Computed values

Compound, Space group, Functional, Remark, Formation energy [eV per atom]
WHfTe4, #8, HSE06, doubtful: it includes the strain energy of another functional's geometry, -0.36